First-principles data

- cubic Ti₃Sn [Pm-3m, cubic]: TPSS density of states within about 0.4 eV of the Fermi level 1.494 states/eV per atom
- ThAsS [P4/nmm]: LDA (remark: doubtful) density of states within about 0.4 eV of the Fermi level 0.411 states/eV per atom
- rhombohedral SrRuIr₂Ga₄ [R-3m, rhombohedral], sodium-for-strontium substitution, 1/4 substitution: r2SCAN+SOC density of states within about 0.4 eV of the Fermi level 0.380 states/eV per atom
- LaPd4P2 [P42/mnm], neutral P-on-Pd antisite, 28-atom cell: PBEsol density of states within about 0.4 eV of the Fermi level 0.553 states/eV per atom